Calculated properties

crystal; space group; case; functional; remark; result
Mn2Pd3; I4/mmm; (101) surface, 9.0 Å film; r2SCAN+rVV10; not the ground state; work function 4.14 eV
Mo2Si3C5; Imm2, no. 44; (010) surface, 22.9 Å slab; LDA; -; work function 5.40 eV
SrLa4Te5; I4/mmm, no. 139; neutral Te monovacancy (next to 2 La and 4 Sr), 30-atom simulation cell, with respect to the elemental phases; N12; doubtful: it includes the strain energy of another functional's geometry; defect formation energy 3.68 eV
Ag2CuAl9; P-3, no. 147; -; LDA; -; density of states within about 0.4 eV of the Fermi level 0.355 states/eV per atom
Mg4IrPdGe2; P-6m2, no. 187; neutral Mg monovacancy (next to 3 Ge, 1 Ir, 4 Mg and 3 Pd), cell size N_atoms = 32; r2SCAN; -; density of states within about 0.4 eV of the Fermi level 0.235 states/eV per atom
V5Mn6Ge; Cmmm, no. 65; (010) surface, 18.1 Å slab; PBEsol; doubtful; work function 5.06 eV
La5Si2Sb; Fmmm, no. 69; neutral Sb on the Si site (site 2 of 2), cell size N_atoms = 32; HISS; doubtful: the cells may differ in a second way, such as a distortion that only some of them made, so their differences needn't come from the stated change; density of states within about 0.4 eV of the Fermi level 0.951 states/eV per atom
WMo2CrN4; P-6m2, no. 187; -; PET-OMat-S (machine-learned potential); -; "shear modulus (Hill average) 197.0 GPa; Young's modulus (Hill average) 486.0 GPa; elastic constant C11 542.0 GPa; elastic constant C12 180.7 GPa; elastic constant C13 142.5 GPa; elastic constant C33 735.5 GPa"